Simulation summary

Y2Ru6Al3B (No. 187) by HSE06 (remark: doubtful: it relaxed to a cell whose proportions differ from the given one's by over 8%) => density of electronic states g(E) within roughly 0.4 eV on either side of the Fermi level 0.533 states/eV per atom
CoNi2Cu3Al6 (Pm), +4.5% biaxial strain in the (001) plane, other dimensions held by HSE06 => magnetic moment per atom 0.1 μB per atom
Cr3C2 (No. 62), P = 4.5 GPa by HSE06 => calculated energy band gap 0.0 eV; vs observed: Cr3C2 (Pnma) at ambient pressure: band gap = 0 eV (metallic, no gap)
C12H8AgN5Se3 (C2) by MGGAC => calculated energy band gap 1.0 eV